Crystal & Symmetry & Theory & N(EF) [per eV per atom] \\
\hline
InGa3 & P63/mmc & r²SCAN & 0.42 \\
Sr2Ag4Zn3 & Fmmm, orthorhombic & r²SCAN & 0.43 \\
Ti2NiRu & P4/mmm & r²SCAN & 0.50 \\
Ca3Mg4In4 & Immm, orthorhombic & r²SCAN & 0.49 \\
Ba3SrIn & Pmma, orthorhombic & r²SCAN & 0.59 \\
LaPt2CuAl & I-4m2 & r²SCAN & 0.41 \\
NiSnSe4 & Imma, orthorhombic & r²SCAN & 0.20 \\
ZnSn4Sb5 & R3m, rhombohedral & r2SCAN+rVV10 & 0.26 \\
BaPtSn2 & Cmcm & r²SCAN & 0.37 \\
Sr6RhPt2 & P-31m & r²SCAN & 0.45 \\
La5NiGe2 & Pbam, orthorhombic & r²SCAN & 0.51 \\
TaV2PtN & P4/mmm, tetragonal & r²SCAN & 0.35 \\